{"compound": "α-cristobalite SiO2(101) with a single-silanol density of 4.9 nm⁻²", "system": "band of the Si-O stretch of OH bonded to Si (mixed with the bend of OH bonded to Si; motion of the slab's own bonds; the higher in wavenumber of 2 such; one mode per cell) at the reacting site before the step O-SiMe3* + ZrCp(NMe2)3 → O-Zr(C5H5)(NMe2)2* + SiMe3(NMe2) (earlier: SiMe3(NMe2) binds at O-H and loses NMe2 as HNMe2), A_cell = 1.6 nm²", "method": "rev-vdW-DF2", "remark": "such values missed their lab check in r2SCAN+rVV10", "wave number (harmonic) [1/cm]": 928}